Crystal  Case  Method  Remark  Result
amorphous ternary oxide containing gallium and zinc in a mole ratio of 1 to 1  Ga atom (neighbours O at 1.81, 1.83 and 1.94 Å; H at 1.61 Å; nearest metal Ga at 3.05 Å; 1.61 Å from the defect) at an O vacancy holding two H (charge 0; as two H on metals; the missing O was bonded to 1 Ga and 2 Zn; nearest metals Ga at 1.8 Å, Zn at 2.0 Å, Zn at 2.1 Å, Zn at 2.8 Å and Zn at 3.7 Å)  LAK on r2SCAN geometries  such values missed their lab check; a learned potential made the glass  ⁷¹Ga quadrupolar coupling constant C_Q 17.4 MHz; asymmetry parameter η of the electric field gradient tensor 0.20
amorphous phase of In-Ga-Zn-O with 1:3:2 cation stoichiometry  Ga atom (bonded to 4 O; 3.42 Å from the defect) at interstitial H (charge -1; as H on metal; nearest metals In at 1.9 Å, Ga at 1.9 Å, Zn at 2.0 Å, Ga at 3.1 Å and Ga at 3.3 Å)  HSE06 on r2SCAN geometries  such values missed their lab check; a learned potential made the glass; usually not the lowest form at this charge  ⁷¹Ga quadrupolar coupling constant C_Q -17.9 MHz
amorphous In-Ga-Zn oxide (In:Ga:Zn = 3:1:1)  Ga atom (bonded to 4 O at 1.81 to 1.90 Å) (the lower in coupling of 2 such), defect-free, quenched sample 6  r2SCAN with semicore states  such values missed their lab check; a learned potential made the glass  ⁷¹Ga quadrupolar coupling constant C_Q -23.6 MHz
amorphous ternary oxide containing indium and gallium in a mole ratio of 1 to 2  Ga atom (bonded to 5 O; 3.54 Å from the defect) at an O vacancy (charge 0; the missing O was bonded to 3 Ga; nearest metals Ga at 1.6 Å, Ga at 1.7 Å, Ga at 2.3 Å, Ga at 2.9 Å and Ga at 3.1 Å)  HSE06 on r2SCAN geometries  such values missed their lab check; a learned potential made the glass  ⁷¹Ga quadrupolar coupling constant C_Q 14.1 MHz
amorphous phase of In-Ga-Zn-O with 1:2:1 cation stoichiometry  Ga atom (bonded to 4 O; to 5 O without the defect; 2.84 Å from the defect) at interstitial H (charge +1; as a hydroxyl; nearest metals Ga at 2.3 Å, Ga at 2.6 Å, In at 2.7 Å, Ga at 2.8 Å and In at 3.0 Å)  HSE06 on r2SCAN geometries  such values missed their lab check; a learned potential made the glass  ⁷¹Ga quadrupolar coupling constant C_Q 15.1 MHz
amorphous ternary oxide containing gallium and zinc in a mole ratio of 2 to 1  Ga atom (bonded to 4 O; 2.40 Å from the defect) at an O vacancy (charge +2; the missing O was bonded to 2 Ga and 1 Zn; nearest metals Ga at 1.8 Å, Zn at 2.3 Å, Ga at 2.4 Å, Ga at 3.1 Å and Ga at 3.1 Å)  HSE06 on r2SCAN geometries  such values missed their lab check; a learned potential made the glass  ⁷¹Ga quadrupolar coupling constant C_Q 24.5 MHz
amorphous Ga$_{2}$O$_{3}$  Ga atom (bonded to 5 O; 2.70 Å from the defect) at interstitial H (charge -1; as a hydroxyl; nearest metals Ga at 2.4 Å, Ga at 2.5 Å, Ga at 2.7 Å, Ga at 2.9 Å and Ga at 3.2 Å)  LAK on r2SCAN geometries  such values missed their lab check; a learned potential made the glass; metals trap two of the electrons; includes a lasting rearrangement of the glass  ⁷¹Ga quadrupolar coupling constant C_Q 19.5 MHz
amorphous ternary oxide containing gallium and zinc in a mole ratio of 1 to 2  Ga atom (bonded to 4 O at 1.83 to 1.88 Å), undefected host, quenched structure no. 5  LAK on r2SCAN geometries  such values missed their lab check; a learned potential made the glass  ⁷¹Ga quadrupolar coupling constant C_Q 15.4 MHz
amorphous phase of In-Ga-Zn-O with 1:4:1 cation stoichiometry  Ga atom (bonded to 4 O; 3.75 Å from the defect) at an O vacancy (charge +2; the missing O was bonded to 2 Ga and 1 Zn; nearest metals Ga at 2.3 Å, Zn at 2.4 Å, Ga at 2.6 Å, Ga at 3.5 Å and Ga at 3.6 Å)  HSE06 on r2SCAN geometries  such values missed their lab check; a learned potential made the glass  ⁷¹Ga quadrupolar coupling constant C_Q 11.8 MHz
amorphous ternary oxide containing indium and gallium in a mole ratio of 1 to 5  Ga atom (with a share of the trapped electrons; neighbours O at 1.86, 1.91 and 1.96 Å; nearest metal Ga at 2.42 Å; 1.7 Å from the defect) at an O vacancy (charge 0; the missing O was bonded to 3 Ga; nearest metals Ga at 1.7 Å, Ga at 2.2 Å, Ga at 2.2 Å, Ga at 3.4 Å and Ga at 3.5 Å)  LAK on r2SCAN geometries  such values missed their lab check; a learned potential made the glass; includes a lasting rearrangement of the glass; the sign means little, as η is near 1  ⁷¹Ga quadrupolar coupling constant C_Q -19.2 MHz; asymmetry parameter η of the electric field gradient tensor 0.92
amorphous phase of In-Ga-Zn-O with 10:1:1 cation stoichiometry  Ga atom (bonded to 5 O; to 4 O without the defect; 3.36 Å from the defect) at interstitial H (charge -1; as a hydroxyl; nearest metals Zn at 2.5 Å, In at 2.6 Å, In at 2.8 Å, In at 2.9 Å and In at 3.3 Å)  DFT-r2SCAN  such values missed their lab check; a learned potential made the glass; it may ionize in a larger cell; metals trap two of the electrons, and in HSE06 such forms are almost never as stable as charge +1  ⁷¹Ga quadrupolar coupling constant C_Q -12.1 MHz; asymmetry parameter η of the electric field gradient tensor 0.59
amorphous phase of In-Ga-Zn-O with 3:2:1 cation stoichiometry  Ga atom (bonded to 4 O; 3.69 Å from the defect) at interstitial H (charge -1; as a hydroxyl; nearest metals In at 2.6 Å, Zn at 2.6 Å, In at 2.7 Å, Ga at 2.8 Å and Ga at 3.0 Å)  DFT-r2SCAN  such values missed their lab check; a learned potential made the glass; it may ionize in a larger cell; metals trap two of the electrons, and in HSE06 such forms are almost never as stable as charge +1  ⁷¹Ga quadrupolar coupling constant C_Q 16.0 MHz; asymmetry parameter η of the electric field gradient tensor 0.47
amorphous ternary oxide containing gallium and zinc in a mole ratio of 5 to 1  Ga atom (neighbours O at 1.80, 1.86 and 1.91 Å; H at 1.66 Å; nearest metal Ga at 2.95 Å; 1.6 Å from the defect) at an O vacancy holding one H (charge +1; as H on metal; the missing O was bonded to 3 Ga; nearest metals Ga at 1.6 Å, Ga at 1.9 Å, Ga at 3.0 Å, Ga at 3.2 Å and Ga at 3.6 Å)  HSE06 on r2SCAN geometries  such values missed their lab check; a learned potential made the glass; includes a lasting rearrangement of the glass  ⁷¹Ga quadrupolar coupling constant C_Q -28.1 MHz; asymmetry parameter η of the electric field gradient tensor 0.47
low-density non-crystalline InGaZnO$_{4}$ (mass density 5.53 g/cm³)  Ga atom (neighbours O at 1.82, 1.83 and 1.87 Å; H at 1.64 Å; nearest metal Ga at 3.11 Å; 1.64 Å from the defect) at an O vacancy holding two H (charge 0; as two H on metals; the missing O was bonded to 3 In and 1 Ga; nearest metals Ga at 1.9 Å, In at 2.3 Å, In at 2.4 Å, In at 2.8 Å and Zn at 3.3 Å)  LAK on r2SCAN geometries  such values missed their lab check; a learned potential made the glass; includes a lasting rearrangement of the glass  ⁷¹Ga quadrupolar coupling constant C_Q -13.3 MHz; asymmetry parameter η of the electric field gradient tensor 0.16
amorphous phase of In-Ga-Zn-O with 2:3:1 cation stoichiometry  Ga atom (bonded to 5 O; 2.82 Å from the defect) at an O vacancy with one H 2.9 Å away (charge -1; as H on metal; the missing O was bonded to 1 In and 2 Ga; the metals nearest to the vacant site are Ga at 1.4 Å, Ga at 1.6 Å, In at 2.2 Å, Ga at 2.8 Å and Ga at 3.5 Å)  DFT-r2SCAN  such values missed their lab check; a learned potential made the glass; metals trap two of the electrons, and in HSE06 such forms are almost never as stable as charge +1  ⁷¹Ga quadrupolar coupling constant C_Q -16.1 MHz; asymmetry parameter η of the electric field gradient tensor 0.60
amorphous In-Ga-Zn oxide (In:Ga:Zn = 1:3:6)  Ga atom (bonded to 4 O; 3.64 Å from the defect) at interstitial H (charge +1; as a hydroxyl; nearest metals Zn at 2.3 Å, Zn at 2.4 Å, Zn at 2.5 Å, Zn at 2.6 Å and In at 2.8 Å)  LAK on r2SCAN geometries  such values missed their lab check; a learned potential made the glass; includes a lasting rearrangement of the glass  ⁷¹Ga quadrupolar coupling constant C_Q 18.4 MHz
amorphous In-Ga-Zn oxide (In:Ga:Zn = 3:1:2)  Ga atom (bonded to 4 O; 3.95 Å from the defect) at an O vacancy holding two H (charge +2; as one H on metal and a hydroxyl; the missing O was bonded to 1 In and 2 Zn; nearest metals Zn at 1.9 Å, Zn at 2.0 Å, In at 2.1 Å, In at 3.3 Å and Ga at 3.4 Å)  DFT-r2SCAN  such values missed their lab check; a learned potential made the glass  ⁷¹Ga quadrupolar coupling constant C_Q 14.4 MHz; asymmetry parameter η of the electric field gradient tensor 0.88
amorphous In-Ga oxide (In:Ga = 1:1)  Ga atom (bonded to 5 O; 3.52 Å from the defect) at an O vacancy (charge 0; the missing O was bonded to 1 In and 2 Ga; nearest metals Ga at 1.5 Å, In at 1.6 Å, Ga at 2.6 Å, Ga at 3.3 Å and In at 3.4 Å)  DFT-r2SCAN  such values missed their lab check; a learned potential made the glass  ⁷¹Ga quadrupolar coupling constant C_Q 21.2 MHz; asymmetry parameter η of the electric field gradient tensor 0.71
amorphous ternary oxide containing indium and gallium in a mole ratio of 2 to 1  Ga atom (bonded to 4 O at 1.79 to 1.89 Å), undefected host, quenched structure no. 3  r2SCAN with semicore states  such values missed their lab check; a learned potential made the glass  ⁷¹Ga quadrupolar coupling constant C_Q -24.5 MHz